DFT results

Yb in place of Al at the 180° domain wall on (10-10) in wurtzite AlN (the zigzag inversion boundary IDB*, charge 0, one defect per 185 Å² of wall) was studied in r2SCAN+rVV10 (remark: not checked against measurements), where its defect binding energy at the domain wall, where positive values favor binding equals 0.059 eV and its absolute energy difference between the two domains equals 0.000 eV.
Within rev-vdW-DF2, the band of the O-H stretch of weakly hydrogen-bonded OH bonded to Si (the lower in wavenumber of 2 such; one mode per cell) at the reacting site before the step O-MoCl4* + H2O → O-MoCl3(OH)* + HCl (earlier: MoCl5 binds at O-H and loses Cl as HCl) on α-cristobalite SiO$_2$(101) with a single-silanol density of 4.9 nm⁻² (cell area 1.6 nm²) (remark: such values missed their lab check in r2SCAN+rVV10) is found to have a harmonic vibrational frequency of 3485 cm^-1.
the gas-phase reaction PdBr → Pd + Br was studied in PBE0-D3(BJ), where its R(Pd-Br_LG) in the reactant, LG = leaving group equals 2.358 Å, its total Wiberg-Mayer bond order to the leaving ligand equals 0.81, its relaxed force constant (1/compliance constant) of the scissile bond equals 180 N/m, its Bader charge of the leaving ligand in the reactant equals -0.43 e and its ΔE$_{elec}$ for dissociation into unrelaxed fragments equals 258 kJ/mol.
gaseous 4-ClC6H4NH2 (name: 4-chloroaniline) was studied in ωB97X-D3(BJ), where its r(N–H) equals 1.008 Å, its r(N–C) equals 1.397 Å, its shortest distance between two bonded carbon atoms equals 1.393 Å, its length of the longest carbon–carbon bond equals 1.404 Å, its r(C–H) equals 1.094 Å and its r(C–Cl) equals 1.736 Å.
Hydrogen trapped by the scandium vacancy in Al$_3$Sc [Pm$\bar{3}$m] (H with 4 Al and 1 Sc neighbors) was studied in r2SCAN (remark: not checked against measurements), where its vacancy trapping energy of interstitial hydrogen neglecting zero-point energy (positive when trapping is favorable) equals 0.15 eV and its binding energy E$_b$ between the vacancy and the H interstitial (zero-point vibrations included, positive if binding is favourable) equals 0.20 eV.
The reaction O-H* + RuCpEt(CO)2 → O-RuEt(CO)2* + CpH (RuCpEt(CO)2 = dicarbonyl(cyclopentadienyl)(ethyl)ruthenium) on non-crystalline HfO$_2$ with 6.7 surface OH groups per square nanometer (1.19 nm² supercell) was studied in HSE06-D3(BJ)//r2SCAN+rVV10 (remark: r2SCAN+rVV10 missed its lab check on barriers; a higher saddle may lie on the way; one patch of a glass that a learned potential made), where its barrier height measured from the adsorbed state equals 1.66 eV and its ΔE‡ relative to the separated reactants equals 0.39 eV.
Within r2SCAN on r2SCAN+rVV10 geometries, a surface Si atom (bonded to 3 Si, and to O of the adsorbate; 0.3 Å below the adsorbate-free surface's top heavy atom) beside intact adsorbed AlMe2(OiPr) on bare (100)-oriented silicon surface with asymmetric dimers in a primitive (2×2) pattern (surface concentration Γ = 0.85 nm⁻²) (remark: at best metastable, as a reacted form is lower) is found to have a Bader effective charge of silicon in the ground state of 0.47 e and a Bader atomic charge q(Si) in the core-hole final state, hole charge counted of -0.35 e.
Within CCSD(T)//ωB97X-D3(BJ), the gas-phase dissociative ionization e⁻ + PtO(OH)2 → PtO(OH) + OH⁺ + 2 e⁻ (remark: not checked against measurements; some of this molecule's thresholds have a large triples correction; spin-contaminated) is found to have a thermochemical threshold E$_{th}$(0 K) of 15.19 eV.
Within optB86b-vdW, a 5-layer stack of MoS2 in AbA BcB AbA BcB CaC stacking (sites lettered from the bottom, anions in capitals) (remark: not checked against measurements) is found to have a vacuum-aligned VBM (upper-side vacuum) of -5.573 eV and an E$_C$ − E$_{vac}$,top of -4.597 eV.
Within r2SCAN with HSE06 band edges + a polaron self-interaction correction, Al-site Be in ordered In$_{0.125}$Al$_{0.875}$N [Cm] (chemically ordered alloy, 4b site, 4 N neighbors, mean bond length 1.89 Å) (remark: such peaks were too low in GaN; this method missed its lab check on levels) is found to have a peak emission energy E$_{em}$ for electron capture at charge 0 (if radiative) of 2.21 eV.
Zr-site As in tetragonal ZrO$_2$ (μ$_i$ = μ$_i$(pure element) for every species) was studied in HSE06 (remark: a hybrid suits this metal reservoir poorly; not checked against measurements), where its defect formation energy E^f for a mid-gap Fermi level equals 7.59 eV, its stable charge state q at midgap E$_F$ equals 1 e, its charge-state +1 formation energy (E$_F$ at the VB maximum) equals 4.72 eV and its charge-state -1 formation energy (E$_F$ at the VB maximum) equals 11.56 eV.
wurtzite GaN co-doped with Zn (4.17% of cation sites) and Hf (4.17% of cation sites) (stress-free, Ga$_{44}$Zn$_2$Hf$_2$N$_{48}$ SQS supercell, one configuration, monodomain) was studied in LDA (remark: not checked against measurements), where its stiffness tensor element c$_{11}$ equals 348 GPa, its stiffness tensor element c$_{12}$ equals 140 GPa, its stiffness tensor element c$_{13}$ equals 107 GPa, its stiffness tensor element c$_{33}$ equals 378 GPa and its stiffness tensor element c$_{44}$ equals 90 GPa.